We ran the Bethe-Salpeter equation (on r2SCAN's bands) on B<sub>2</sub>O<sub>6</sub>ScY (space group R-3, #148) (gap: HSE06) and found that its E<sub>b</sub>^BSE (lowest singlet exciton) is 1.242 eV, its energy of the first bright exciton relative to the lowest singlet exciton is 0.000 meV, its energy of the first non-dark singlet exciton relative to the lowest singlet is 0.000 meV, its total oscillator strength of the first bright excitonic transition is 0.39 per nm³, its f<sub>osc</sub> (first bright exciton, optimal polarization) is 1.2 per nm³ and its singlet–triplet energy gap ΔE<sub>ST</sub> is 84.3 meV.